Simulation summary

low-density non-crystalline InGaZnO4 (mass density 5.24 g/cm³), Zn atom (neighbours O at 1.87, 1.88 and 1.92 Å; nearest metal In at 3.02 Å; 2.2 Å from the defect) at an O vacancy (charge +2; the missing O was bonded to 1 In, 1 Ga and 1 Zn; nearest metals In at 2.2 Å, Zn at 2.2 Å, Ga at 2.8 Å, Zn at 3.1 Å and In at 3.5 Å) by r2SCAN meta-GGA (remark: such values missed their lab check; a learned potential made the glass; includes a lasting rearrangement of the glass) → quadrupole coupling C_Q of ⁶⁷Zn 47.3 MHz, field-gradient asymmetry η 0.47